First-principles data

Formula  Case  Method  Remark  Result
hydroxylated monoclinic HfO2(001), with 7.6 bridging OH per nm², after adsorbing 0.9 HCl per nm²  removal of one surface atom as H2O(g), 1.05 nm² cell  r2SCAN+rVV10  not checked against measurements; an upper bound  E_rem, lowest value among the sites found, any ligands sourced from the surface 2.03 eV
α-cristobalite SiO2(101) with 4.9 single silanols per nm²  band of the N-N stretch of NH bonded to Hf and N (mixed with the symmetric N-C stretch of CH3 bonded to N; rock of CH3 bonded to N; one mode per cell) at the reacting site after the step O-HfCl3* + Me2NNH2 → O-HfCl2(NHNMe2)* + HCl (earlier: HfCl4 binds at O-H and loses Cl as HCl), 1.6 nm² cell  rev-vdW-DF2  not checked against measurements; the product may have lower forms  surface-normal component of the infrared intensity per cell 28 km/mol